Simulation summary

## Rb₂Nb₃Tc₃Te₆ (No. 6)
DFT-r2SCAN results
calculated energy gap: 0.00 eV

## RbLiLu₂O₄ (No. 187)
r2SCANh results
calculated energy gap: 4.44 eV